First-principles data

Compound, Symmetry, Case, Functional, Remark, Result
orthorhombic FeCoMnNi, Pmmm, -, DFT-PBEsol, -, density 9.145 g/cm³; mean distance to the nearest neighbour 2.442 Å; lattice constant a 3.452 Å; lattice constant b 3.454 Å; lattice constant c 3.478 Å; mean distance from the Mn site to its 12 nearest neighbours 2.448 Å
monoclinic Tl₂Y₂S₃O, Pm, -, DFT-PBEsol, -, mean electron mass 0.65 electron masses
Zr3TiGaAl3, Pm, -, DFT-PBEsol, -, density of states at the Fermi level 0.758 states/eV per atom
rhombohedral LiYTe₂, R-3m, -, DFT (LDA), -, elastic Debye temperature 235.1 K
Sm6Co6As17, I-43m, -, DFT-PBE, -, energy of formation -0.59 eV per atom
rhombohedral Zn₂TiGeO₆, R3, -, rigid-ion Morse (force field), without LO-TO splitting, top optical phonon 833 cm⁻¹
ordered GeSe₀.₅Te₀.₅, -, "sheet, +3% equibiaxial in-plane strain", HSE06@PBE, -, calculated band gap 1.19 eV
tetragonal HfMoO₅, I4mm, -, CHGNet 0.3.0 (machine-learned potential), -, volume 19.4 Å³ per atom
CdZnTe2, P-4m2, -1.5% uniaxial strain along [100], DFT-r2SCAN, -, lowest optical phonon at the zone centre (negative if imaginary) 45.08 cm⁻¹
cubic Mn₇Co, Im-3m, -, DFT-PBE, doubtful, net moment 1.20 μB per atom
orthorhombic AgIn₂Sn, Cmmm, -, DFT (LDA), -, energy of formation 0.08 eV per atom
monoclinic ordered Al₀.₂₅In₀.₇₅N, Cm, -2.25% (010) biaxial strain, SCAN, -, calculated band gap 0.86 eV